DFT results

1. gaseous Ir(SiH3)(CO), name: carbonyl(silyl)iridium: ωB97M-V//ωB97X-D3(BJ) spin multiplicity of the lowest electronic state 1
2. gaseous W(NMe2)⁺, cation of: (dimethylamido)tungsten: ωB97M-V//ωB97X-D3(BJ) spin multiplicity of the lowest electronic state 5
3. gaseous Co(iPr-fmd)3, iPr-fmd: N,N'-diisopropylformamidinato: ωB97M-V//PBE0-D3(BJ) ground-state spin multiplicity, M = 2S + 1 1
4. gaseous Ta(NH2)3, name: triamidotantalum: ωB97M-V//ωB97X-D3(BJ) spin multiplicity of the lowest electronic state 1
5. gaseous HfF: ωB97M-V//PBE0-D3(BJ) (remark: spin-orbit coupling is treated only roughly) ground-state spin multiplicity, M = 2S + 1 2
6. gaseous Mo(EtCp), name: (ethylcyclopentadienyl)molybdenum: ωB97M-V//ωB97X-D3(BJ) spin multiplicity of the lowest electronic state 6
7. gaseous W(CH2SiH2CH2SiH2Cl)Cl4: ωB97M-V//ωB97X-D3(BJ) spin multiplicity M of the ground electronic state 2
8. gaseous MoO(NMe2)2, name: bis(dimethylamido)oxomolybdenum: ωB97M-V//ωB97X-D3(BJ) spin multiplicity of the lowest electronic state 1
9. gaseous Fe(C6H6)⁻, anion of: (benzene)iron: ωB97M-V//ωB97X-D3(BJ) (remark: a ground state's spin is unsure; spin-contaminated) spin multiplicity of the lowest electronic state 4
10. gaseous MoCl4(OiPr)⁻, anion of: tetrachloro(isopropoxo)molybdenum: ωB97M-V//ωB97X-D3(BJ) spin multiplicity of the lowest electronic state 3
11. gaseous Rh(C5Me5)⁻, anion of: (pentamethylcyclopentadienyl)rhodium: ωB97M-V//ωB97X-D3(BJ) spin multiplicity of the lowest electronic state 4
12. gaseous HfH3: ωB97M-V//PBE0-D3(BJ) ground-state spin multiplicity, M = 2S + 1 2
13. gaseous Ir(OH)2, name: dihydroxoiridium: ωB97M-V//ωB97X-D3(BJ) (remark: a ground state's spin is unsure; spin-contaminated) spin multiplicity of the lowest electronic state 2
14. gaseous Fe(guan)2, guan: N,N'-diisopropyl-2-dimethylamidoguanidinato: ωB97M-V//PBE0-D3(BJ) ground-state spin multiplicity, M = 2S + 1 5
15. gaseous Ru(allyl)Br⁻, anion of: (allyl)bromoruthenium: ωB97M-V//ωB97X-D3(BJ) spin multiplicity of the lowest electronic state 2
16. gaseous RuH(CH3)(tmm)(CO)2, tmm: trimethylenemethane: ωB97M-V//ωB97X-D3(BJ) (remark: a species has a lower, rearranged form) spin multiplicity M of the ground electronic state 1
17. gaseous Mo(O2CH)⁻, anion of: (formato)molybdenum: ωB97M-V//ωB97X-D3(BJ) (remark: a ground state's spin is unsure) spin multiplicity of the lowest electronic state 7
18. gaseous Mo(O)Et, name: ethyloxomolybdenum: ωB97M-V//ωB97X-D3(BJ) spin multiplicity of the lowest electronic state 4
19. gaseous ZrMe2⁺, cation of: dimethylzirconium: ωB97M-V//ωB97X-D3(BJ) spin multiplicity of the lowest electronic state 2
20. gaseous IrH⁻, anion of: iridium monohydride: ωB97M-V//ωB97X-D3(BJ) spin multiplicity of the lowest electronic state 2
21. gaseous [AgEt]2: ωB97M-V//PBE0-D3(BJ) ground-state spin multiplicity, M = 2S + 1 1
22. gaseous Ni(acac)2, acac: acetylacetonate: ωB97M-V//ωB97X-D3(BJ) (remark: a ground state's spin is unsure) spin multiplicity M of the ground electronic state 3
23. gaseous WCl3(OH), name: trichloro(hydroxo)tungsten: ωB97M-V//ωB97X-D3(BJ) spin multiplicity of the lowest electronic state 3
24. gaseous Ru(dmbd)⁻, anion of: (2,3-dimethylbutadiene)ruthenium: ωB97M-V//ωB97X-D3(BJ) spin multiplicity of the lowest electronic state 2